Si(100)-(2×1), with one OH and one H on each dimer, and every OH on the same side of the row, after replacing 1.7 OH per nm² by Cl, reaction OH(surface) + HCl(g) → Cl(surface) + H2O(g), 1.18 nm² cell | HSE06//r2SCAN+rVV10 (remark: r2SCAN+rVV10 missed its lab check on metals) | mean reaction energy (from zero up to this coverage) -0.21 eV | mean reaction energy (from 0.8 per nm² up to this coverage) -0.22 eV
Al(100) surface carrying 18.9 adsorbed chlorine atoms per nm², with no termination before adsorption, reaction 1/2 Cl2(g) → Cl(surface), 1.27 nm² surface cell | r2SCAN+rVV10 (remark: this method missed its lab check; a rebuilt layer, which a real surface needn't reach) | mean reaction energy (from zero up to this coverage) -2.27 eV | mean reaction energy (from 12.6 per nm² up to this coverage) -2.02 eV
rearranged form of bare monoclinic HfO2(001), after replacing 0.9 O per nm² by 2 F each, reaction O(surface) + 2 HF(g) → 2 F(surface) + H2O(g), 1.05 nm² cell | RPBE//r2SCAN+rVV10 (remark: not checked against measurements; a rebuilt layer, which a real surface needn't reach) | mean reaction energy (from zero up to this coverage) -2.50 eV
Cu(110) surface carrying 5.6 adsorbed fluorine atoms per nm², with no termination before adsorption, reaction 1/2 F2(g) → F(surface), 0.72 nm² surface cell | rev-vdW-DF2//r2SCAN+rVV10 (remark: r2SCAN+rVV10 missed its lab check) | mean reaction energy (from zero up to this coverage) -3.10 eV | mean reaction energy (from 2.8 per nm² up to this coverage) -3.06 eV
β-Si$_3$N$_4$(10-10) after adsorption of 9.1 chlorine atoms per nm² on the clean surface, reaction Cl(g) → Cl(surface), 1.32 nm² surface cell | r2SCAN+rVV10 (remark: not checked against measurements; a rebuilt layer, which a real surface needn't reach) | mean reaction energy (from zero up to this coverage) -3.03 eV
Mo(100) surface carrying 7.6 adsorbed nitrogen atoms per nm², with no termination before adsorption, reaction 1/2 N2(g) → N(surface), 0.79 nm² surface cell | RPBE//r2SCAN+rVV10 (remark: r2SCAN+rVV10 missed its lab check; r2SCAN+rVV10's magnetism here may be an artefact) | mean reaction energy (from zero up to this coverage) -1.62 eV | mean reaction energy (from 5.1 per nm² up to this coverage) -0.60 eV